{"formula": "gas-phase DEA channel ZrCl(OH)3 + e⁻ → ZrCl(OH)2 + OH⁻", "xc": "CCSD(T)//ωB97X-D3(BJ)", "remark": "not checked against measurements", "thermodynamic threshold energy at 0 K [eV]": 3.65}